Simulation summary

stibnite Sb2S3, Li at the Sb position, substitutional on Wyckoff letter c (multiplicity 4), sulfur coordination number 6, mean neighbour distance 2.84 Å by DD-RSH-CAM → r_min(Li–S), charge state q = 0 2.45 Å, displacement of Li from the lattice site in charge state 0 0.38 Å, r_min(Li–S), charge state q = -2 2.45 Å, displacement of Li from the lattice site in charge state -2 0.55 Å